With r²SCAN, we obtain for Zr$_2$TiNi$_2$Pd$_2$As$_4$ (Pm, #6) a modulus of rigidity (G) of 61.0 GPa, a Young's modulus E of 160 GPa, a transverse contraction ratio of 0.31, a crystal density of 7.78 g/cm3, a bulk modulus of 140 GPa and a universal anisotropy of 0.21. With r²SCAN, we obtain for LaNi$_2$Si (Cmcm, #63) an electric field gradient V$_{zz}$ at La of -6.26 ×10²¹ V/m², an EFG asymmetry parameter η at the La site of 0.79, a size of the La NMR quadrupolar coupling C$_Q$ of 31.2 MHz, a maximum lanthanum nuclear quadrupole resonance (NQR) frequency of 6.24 MHz, an electric field gradient V$_{zz}$ at Si of 0.44 ×10²¹ V/m² and an EFG asymmetry parameter η at the Si site of 0.43.